Within HSE, a Si atom (bonded to 3 O at 1.62 to 1.71 Å and 1 Si at 2.36 Å; 1.4 Å from the defect's centre; 1.5 Å into the amorphous SiO2 from the interface) at an O vacancy (charge 0; 2.0 Å into the amorphous SiO2 from the interface) in a stack of monoclinic HfO2(001)/amorphous SiO2 stack (remark: one small model of the interface) is found to have a ground-state intrinsic atomic orbital (IAO) charge on the silicon atom of 1.33 e.
Within HSE, a Si atom (bonded to 3 C at 1.85 to 1.87 Å and 1 Si at 2.25 Å; bonded to the added Si; 1.4 Å into the 4H-SiC from the interface at the C face (000-1) of 4H-SiC) at Si on C's site (charge +1; spin moment 1 μB; 0.4 Å into the 4H-SiC from the interface at the C face (000-1) of 4H-SiC) in a stack of SiO2 on the polar planes of SiC (4H polytype) (remark: one small model of the interface) is found to have a ground-state intrinsic atomic orbital (IAO) charge on the silicon atom of 0.88 e.
Within HSE, a Si atom (bonded to 2 O at 1.63 to 1.64 Å and 2 Si at 2.37 to 2.44 Å; 4.6 Å from the defect's centre; 0.2 Å into the Si from the Si/SiO2 interface at the channel's upper face) at interstitial H (charge +1; 0.9 Å into the Si from the Si/SiO2 interface at the channel's upper face) in a stack of HfO2/SiO2 gate stack on Si(001) (remark: one small model of the interface) is found to have a ground-state intrinsic atomic orbital (IAO) charge on the silicon atom of 1.10 e.
Within HSE, a Si atom (bonded to 2 O at 1.65 to 1.68 Å, 1 N at 1.79 Å and 1 Si at 2.43 Å; 2.1 Å from the defect's centre; 1.5 Å into the amorphous Si4O5N2 from the interface) at an O vacancy with added H (charge +1; 0.1 Å into the Si from the interface) in a stack of Si4O5N2-on-silicon system with (001) substrate orientation (remark: one small model of the interface) is found to have a ground-state intrinsic atomic orbital (IAO) charge on the silicon atom of 1.39 e.